Simulation summary

* Ta3NbGa2B2 (space group Cm): PET-OMat-S (machine-learned potential) transverse speed of sound in a polycrystal 2.965 km/s, elastic Debye temperature 395.4 K
* full-Heusler MnRh2Sb (space group Fm-3m): DFT-r2SCAN magnetic moment 1.4 μB/atom
* CuZnBi (space group No. 216), on the lattice of CuSnBi: DFT-r2SCAN density of states within about 0.2 eV of the Fermi level 0.393 states/eV per atom, mean Fermi velocity 9.322 10⁵ m/s
* CsCaP (space group No. 129), +1% biaxial strain in the (001) plane, other dimensions held: r2SCAN+D4 static dielectric constant 12
* 2H-ZnSe, -3% biaxial strain in the (10-10) plane: WC energy relative to the unstrained cell 13.53 meV/atom, mean in-plane stress, positive in tension -3.211 GPa
* BaPbLu4O8 (space group No. 38), +3% biaxial strain in the (001) plane, other dimensions held: DFT-PBEsol lowest optical phonon at the zone centre (negative if imaginary) 19.10 cm⁻¹, mean electronic relative permittivity 4.927, long-wavelength refractive index (mean over directions) 2.220
* In4Ga2As3Sb3 (space group No. 156), -1% uniaxial strain along [1-100]: DFT-r2SCAN (remark: without LO-TO splitting) highest zone-center phonon 246 cm-1
* InCdBiBr5Cl (space group P1): DFT-PBEsol bulk modulus 16 GPa
* SnPb3C2Ge2 (space group Pmm2): DFT-PBEsol volume 24 Å³/atom
* Y2CuAl (space group No. 225): HISS theoretical band gap 0.0 eV
* FeHfSb2 (space group No. 164): SevenNet-0 (machine-learned potential) (remark: doubtful: it relaxed to a cell whose proportions differ from the given one's by over 8%) volume 21 Å³/atom
* AlGaSe5 (space group No. 82), at 2 GPa: DFT-r2SCAN volume 24 Å³/atom